First-principles data

crystal & symmetry & case & functional & remark & result \\
\hline
AuSn$_{2}$Sb (10$\bar{1}$0) surface & R$\bar{3}$m, No. 166 & 4.8 Å film & DFT-HSE06 & - & D(E) averaged from about 0.2 eV below to about 0.2 eV above E$_{F}$ 0.239 states/eV per atom \\
TaPt & - & (110) film, about 9 Å thick ({11-22} on the underlying hexagonal axes), with Pd for the outermost Pt & DFT-PBEsol & - & workfunction 4.41 eV \\
ZrPt$_{5}$Sb & P4/mmm, No. 123 & - & r2SCAN+SOC & - & D(E) averaged from about 0.4 eV below to about 0.4 eV above E$_{F}$ 0.429 states/eV per atom \\
RaBiSbO6 & C2 & - & DFT-HSE06 & doubtful: it includes the strain energy of another functional's geometry & ΔE$_{mix}$ vs. P$\bar{3}$1m RaBi$_{2}$O$_{6}$ and P$\bar{3}$1m RaSb$_{2}$O$_{6}$ 3.323 meV per atom \\
MgNbCo$_{2}$ & P4/mmm, No. 123 & - & DFT-HSE06 & - & theoretical bandgap 0.00 eV \\
In$_{5}$Ga$_{2}$PSb$_{6}$ & Cm, No. 8 & neutral Ga-on-In antisite (site 1 of 5), 42-atom cell, from the pure elements & DFT-HSE06 & doubtful: it includes the strain energy of another functional's geometry & defect formation enthalpy ΔH$_{f}$ -0.07 eV \\
double perovskite Sr$_{2}$LuBiO$_{6}$ (010) surface & - & 5.9 Å film & MACE-MPA-0 (machine-learned potential) & - & E$_{surf}$ 1.01 J m-2 \\
BaIr$_{2}$ (001) surface & P4$_{3}$32, No. 212 & 10.0 Å film & DFT (LDA) & - & workfunction 2.76 eV \\
Fe4ZnGa & C2/m & (110) surface, 3.5 Å film & SevenNet-0 (machine-learned potential) & doubtful & E$_{surf}$ 2.55 J m-2 \\
In$_{5}$GaSe$_{4}$S$_{2}$ & P3m1, No. 156 & Cl replacing S (site 2 of 2), 1 in 6 & r2SCAN+D3(BJ) & doubtful & net magnetic moment of the simulation cell (spin only) 0.375 μB; largest local magnetic moment (spin contribution) 0.028 μB \\
Pd$_{2}$AsTe & P$\bar{6}$m2, No. 187 & - & DFT-PBEsol & - & formation enthalpy -0.32 eV/atom \\
MgI2 & R-3m & - & HSE06+D3 & - & effective mass of electrons 0.56 m_e \\
ordered W$_{0.25}$Mo$_{0.75}$Se$_{1.5}$Te$_{0.5}$ & P$\bar{6}$m2, No. 187 & neutral missing Se atom (site 3 of 3), 36-atom cell, from the pure elements & r2SCAN+rVV10 & - & defect formation enthalpy ΔH$_{f}$ 3.39 eV \\
GaAl2P3 & Cmc21 & (110) surface, 7.6 Å film & rMGGAC & doubtful: the run may have ended in a false, metastable or unconverged electronic or spin state & VBM depth below vacuum 6.20 eV \\
CrB-type ScSi & Cmcm, No. 63 & W replacing Sc, 1 in 14 & DFT-r2SCAN & - & unit-cell parameter a 3.916 Å; b 9.816 Å; unit cell dimension c 3.668 Å; average distance from the dopant site to its 7 nearest neighbors 2.700 Å; atomic volume change ΔΩ/Ω$_{0}$ -2.548 % \\
Sc$_{5}$TiAs$_{6}$ (010) surface & C2/m, No. 12 & 17.0 Å film & DFT-r2SCAN & - & average nearest-neighbor distance ⟨d$_{NN}$⟩ 2.654 Å; distance between the top and bottom atomic planes of the slab 15.48 Å; minimum nearest-neighbour distance 2.578 Å \\
MgLa$_{2}$GeO$_{6}$ & R$\bar{3}$, No. 148 & Y replacing La, 1 in 8 & DFT-r2SCAN & - & substitutional energy 0.33 eV \\
Hf2CoCu3Al2 & P3m1 & neutral Co vacancy, 32-atom cell, from the pure elements & r2SCAN+rVV10 & - & defect formation enthalpy ΔH$_{f}$ 1.65 eV \\
RuNi$_{2}$Cu & P$\bar{6}$m2, No. 187 & neutral missing Ru atom, 36-atom cell, from the pure elements & r2SCAN+rVV10 & doubtful & defect formation enthalpy ΔH$_{f}$ 1.32 eV \\
Ni$_{3}$PtO$_{8}$ & P$\bar{3}$m1, No. 164 & - & r2SCAN+rVV10 & - & effective mass of electrons 0.95 m_e \\
YZnPS & R-3m & - & OFR2 & - & theoretical bandgap 1.19 eV \\
Ba4AsP & P4/mmm & - & MACE-MPA-0 (machine-learned potential) & - & arithmetic mean of the Voigt and Reuss shear moduli 8.62 GPa; VRH-averaged elastic modulus E 23.43 GPa; C$_{11}$ 40.13 GPa; C$_{12}$ 27.57 GPa; C$_{13}$ 16.19 GPa; C$_{33}$ 50.39 GPa \\
WTlOBr$_{4}$ & P$\bar{1}$, No. 2 & - & r2SCAN+rVV10 & - & unit-cell parameter a 3.782 Å; b 6.755 Å; unit cell dimension c 7.774 Å \\
CdZn3Se3Te & P3m1 & - & DFT-r2SCAN & - & effective mass of electrons 0.10 m_e \\